DFT results

We ran r²SCAN on Sc2AgGa3 in P3m1 and found that its out-of-plane (c-axis) ρλ product is 77.73 10⁻¹⁶ Ω m².

When La$_{5}$Te in P4/mmm is calculated with r²SCAN, the out-of-plane (c-axis) ρλ product is 21.31 10⁻¹⁶ Ω m².